Computed values

1. Hf5CO4 in R-3m, rhombohedral, at the lattice parameters of Hf5CN4: DFT (PBEsol) D(E) averaged from about 0.2 eV below to about 0.2 eV above E_F 0.400 states/eV per atom
2. CuFe5Pt2 intermetallic in Cmmm, orthorhombic: WC D(E) averaged from about 0.2 eV below to about 0.2 eV above E_F 0.799 states/eV per atom, degree of spin polarisation around E_F -61.52 %, maximum atom-resolved spin moment 2.830 μ_B
3. CoRhAs in P-62m, at 4 GPa: r2SCAN meta-GGA D(E) averaged from about 0.2 eV below to about 0.2 eV above E_F 0.594 states/eV per atom, degree of spin polarisation around E_F -57.25 %, maximum atom-resolved spin moment 1.467 μ_B
4. V3TaSi3Ge in Pmm2, orthorhombic: DFT (PBEsol) D(E) averaged from about 0.2 eV below to about 0.2 eV above E_F 0.653 states/eV per atom